First-principles data

According to r2SCAN, corundum-type V2O3 in R-3c, rhombohedral has a spin polarisation of a current along its best direction of 0.0 %, a largest altermagnetic splitting of 0.00 eV, a mean altermagnetic splitting of 0.000 eV and a lead of the best altermagnetic order over the best other of -38.4 meV per magnetic atom.

At the r²SCAN+rVV10 level, EuInBS3 in P-6, hexagonal shows a volume of 23.5 Å³/atom.

At the diffusion Monte Carlo on cohesion (with LDA's fixed nodes) level, Be11C4N2 in I4/mmm, tetragonal shows a cohesive energy by diffusion Monte Carlo of 5.05 eV per atom.

According to r2SCAN, NaCl-type ThN has a bulk modulus of 187 GPa. In experiments on it, the bulk modulus is 175 GPa (NaCl-type, synchrotron XRD).

According to PBE, Ti2TaOs2Ir in P-3m1, trigonal has a volume of 15.4 Å³/atom.

According to HSE06, Rb2PdSe2 in Immm has a calculated band gap of 1.83 eV.

According to r²SCAN+rVV10, Rb3GdCl6 in R-3c has a calculated band gap of 4.47 eV.

According to r2SCAN, Tb2MgS4 in Cmc2_1, orthorhombic has an energy of formation of -2.19 eV/atom.

According to r²SCAN+rVV10, Au3Se2Br in Cmcm, orthorhombic has an energy of formation of -0.08 eV/atom.

At the r²SCAN+rVV10 level, CsCaCl3 in P6_3/mmc, hexagonal shows a calculated band gap of 5.97 eV.

At the r2SCAN level, Fe3Zn in Cmmm, orthorhombic (remark: the magnetic order is undecided) shows a net moment of 0.00 μB/atom.

According to PBE, ScFe6Ge4As2 in P6/mmm, hexagonal has an energy of formation of -0.26 eV/atom.

At the PBE level, Li2RhGe in F-43m, cubic shows an energy of formation of -0.51 eV/atom.

According to HSE06, MgBeF4 in Cmcm, orthorhombic has a calculated least direct gap of 9.66 eV.

According to r²SCAN+rVV10, TlCoMn3O8 in P-3m1, trigonal has a density of 5.09 g/cm³, an energy above competing phases of 21 meV/atom and a cohesive energy of 4.90 eV/atom.

At the r²SCAN+rVV10 level, Rb2ReBr6 in P-3m1, trigonal shows a density of 4.91 g/cm³, an energy above competing phases of 36 meV/atom and a cohesive energy of 3.25 eV/atom.

At the r2SCAN level, Ca4Ni5Si10 in Immm, orthorhombic shows a density of 4.01 g/cm³, an energy above competing phases of 1 meV/atom, a cohesive energy of 4.70 eV/atom and a states at Fermi level of 0.33 per eV per atom.

At the r2SCAN level, NaAgAl2S4 in Pc shows a volume of 22.2 Å³/atom.

At the optB86b-vdW level, TlF in R-3c, rhombohedral shows an energy of formation of -1.73 eV/atom. Measurements on TlF (α) find a formation enthalpy of -77.8 kcal/mol (298 K).

According to PBE, LiOs7Pd2 in P-6m2, hexagonal has an energy of formation of -0.03 eV/atom.

According to r2SCAN, SiB3O6 in P-6, hexagonal has a density of 1.03 g/cm³, an energy above competing phases of 109 meV/atom and a cohesive energy of 6.53 eV/atom.

At the HSE06 level, YTh2HO5 in P3m1, trigonal shows a calculated least direct gap of 5.60 eV.

At the r2SCAN level, Os2ZrSn in Fm-3m shows a calculated band gap of 0.58 eV.

At the PBEsol level, ZrTa6B4C5 in R-3m, rhombohedral shows a density of 12.77 g/cm³ and a states at Fermi level of 0.25 per eV per atom.

At the r2SCAN level, TiV2Cd5B4 in P-6m2, hexagonal shows a density of 7.55 g/cm³, a cohesive energy of 4.13 eV/atom and a states at Fermi level of 0.31 per eV per atom.

At the r²SCAN+U level, Mo2O4F in C2/c shows a calculated band gap of 2.18 eV.

According to r2SCAN, LiPd3 in Pm-3m, cubic has a density of 9.52 g/cm³, an energy above competing phases of 38 meV/atom, a cohesive energy of 3.72 eV/atom and a states at Fermi level of 1.06 per eV per atom.

According to r²SCAN+rVV10, RuIrF6 in R-3, rhombohedral has a net moment of 0.12 μB/atom.

At the r2SCAN level, CsCuF6 in R-3m, rhombohedral shows a density of 3.82 g/cm³, an energy above competing phases of 35 meV/atom and a cohesive energy of 2.87 eV/atom.

According to r2SCAN, LaH(CN2) in P2_1/m, monoclinic has a calculated band gap of 3.44 eV.

According to r2SCAN, Heusler YAu2In(100) surface in Fm-3m, cubic has a work function of 4.27 eV.

According to r²SCAN+D4, SOCl2 in P2_1/c, monoclinic has a density of 2.08 g/cm³ and an energy above competing phases of -45 meV/atom.